DFT results

Crystal; Symmetry; Case; Functional; Remark; Result; lab value
Mg2CdZn2O5; R3m; -; PBE; -; "lattice constant a 3.323 Å; lattice constant c 41.25 Å; density 4.694 g/cm³; mean distance to the nearest neighbour 2.008 Å"; -
stannous selenide; -; 2D sheet, strained +4.8% along both in-plane axes; PBE; -; "mean distance to the nearest neighbour 2.708 Å; height between the outermost atoms 2.738 Å; shortest distance from Sn to its first shell of neighbours 2.708 Å; longest distance from Sn to its first shell of neighbours 3.553 Å"; -
ZrPtS4; P3m1; -; PBE+D3(BJ); -; "elastic constant C33 41.82 GPa; elastic constant C44 10.94 GPa; Poisson's ratio (Hill average) 0.255"; -
YAu2P2; I4/mmm; -; SevenNet-l3i5 (machine-learned potential); -; volume 18.7 Å³/atom; -
Cr3Si-type Mo3Pt; -; -; PET-OMat-S (machine-learned potential); without LO-TO splitting; highest zone-center phonon 246 cm-1; -
RhAgCu4; Cm; -; PET-OMat-S (machine-learned potential); -; lowest optical phonon at the zone centre (negative if imaginary) 114.9 cm⁻¹; -
marcasite-type ruthenium diphosphide; Pnnm; -; PET-OMAD-S (machine-learned potential); -; "shear modulus (Hill average) 115.6 GPa; Young's modulus (Hill average) 286.1 GPa; Poisson's ratio (Hill average) 0.237; longitudinal speed of sound in a polycrystal 7.290 km/s; transverse speed of sound in a polycrystal 4.279 km/s; elastic Debye temperature 582.0 K"; -
NaGaZr2O6; P4/mmm; -; revPBE; -; density of states within about 0.2 eV of the Fermi level 0.483 states/eV per atom; -
WMoN2; Pmm2; -; PBEsol; -; "lattice constant a 2.846 Å; lattice constant b 2.852 Å; lattice constant c 4.939 Å; density 12.75 g/cm³; mean distance to the nearest neighbour 2.162 Å"; -
LaScTe3; P3m1; -; MACE-MPA-0+D3(BJ) (machine-learned potential); doubtful: it relaxed to a cell whose proportions differ from the given one's by over 8%; formation energy -1.12 eV/atom; -
FePtNi2; Pmma; biaxially strained by +3% in the (100) plane; LAK; -; magnetic moment 1.34 μB/atom; -
Ta2VN3; P-6; -; revPBE; doubtful; density of states within about 0.2 eV of the Fermi level 0.201 states/eV per atom; -
InGa3Se4; P3m1; -; SevenNet-0+D3(BJ) (machine-learned potential); -; "shear modulus (Hill average) 15.22 GPa; Young's modulus (Hill average) 39.22 GPa; elastic constant C11 73.98 GPa; elastic constant C12 28.55 GPa; elastic constant C13 11.28 GPa; elastic constant C33 43.61 GPa"; -
HfTi3N4; Cmmm; biaxially strained by +1% in the (100) plane; r2SCAN; -; "longest distance from Ti to its first shell of neighbours 2.182 Å; strain normal to the (100) plane -0.597 %"; -
SrCaCr2F10; I4/mmm; -; PBE+U; -; formation energy -3.32 eV/atom; -
Hg2SSe; P-4m2; lattice parameters set to Cd2SSe values; PW91; -; computed band gap 0.00 eV; -
cubic perovskite CsCdF3; Pm-3m; +3% biaxial strain in the (111) plane; LDA; -; volume 17.4 Å³/atom; -
CeH3O3; P63/m; -; HSEsol; -; magnetic moment 0.14 μB/atom; -
HfNbS4; -; sheet, -1.2% uniaxial strain along a shortest lattice vector; PBEsol; -; "lattice constant a 3.394 Å; lattice constant b 6.003 Å; mean distance to the nearest neighbour 2.475 Å; height between the outermost atoms 3.027 Å; shortest distance from S to its first shell of neighbours 2.468 Å; longest distance from S to its first shell of neighbours 2.518 Å"; -
PbGe; I-4m2; -; PBE; -; formation energy 0.29 eV/atom; -
LiAu2; P-3m1; biaxially strained by +1.2% in the (0001) plane; PBEsol; -; strain normal to the (0001) plane -0.672 %; -
KBiSn2O6; Amm2; uniaxially strained by -2% along [010]; PBE; -; "longest distance from K to its first shell of neighbours 3.617 Å; mean transverse strain 0.546 %"; -
Hf3S5Te; -; sheet, +6% biaxial strain in its plane; PBE; -; lowest optical phonon at the zone centre (negative if imaginary) 51.00 cm⁻¹; -
GeSiO4; P21; -; PBE; -; volume 16.1 Å³/atom; -
Ba2SrTi3O9; P4/mmm; uniaxially strained by +1% along [001]; HSE06; -; computed smallest direct gap 3.317 eV; -
PbCdSeTe; R3m; uniaxially strained by -1.6% along [0001]; PBEsol; -; volume 27.5 Å³/atom; -
RbAgO; I4/mmm; -; LDA; -; computed band gap 1.45 eV; -
CsKAgScCl6; F-43m; -; r2SCAN+rVV10; -; volume 27.4 Å³/atom; -
NiAs-type nickel bismuthide; -; biaxially strained by +1.6% in the (11-20) plane; MACE-MPA-0 (machine-learned potential); -; volume 20.3 Å³/atom; -
B2 RhAl; Pm-3m; -; LDA; -; "density 8.373 g/cm³; mean distance to the nearest neighbour 2.558 Å; lattice constant a 2.953 Å; mean distance from the Rh site to its 8 nearest neighbours 2.558 Å"; density 8.1 g/cm³ (X-ray), a = 2.986 Å (CsCl type)
Ca2RuNbO6; P4/mmm; -; SevenNet-l3i5 (machine-learned potential); -; formation energy -2.24 eV/atom; -
PtCu; Pm-3m; under 12 GPa; LAK; -; "density of states within about 0.2 eV of the Fermi level 0.926 states/eV per atom; mean Fermi velocity 3.414 10⁵ m/s"; -